Simulation summary

O vacancy plus H close to the interface between amorphous SiO₂ and β-phase Ga₂O₃(2̄01), 1.0 Å into the β-Ga2O3 from interface 1 | r²SCAN (remark: one site in one model; one charge is only metastable; the same calculation in HSE06 missed its lab check) | transition level above valence band of β-Ga2O3 (0/-1) 3.47 eV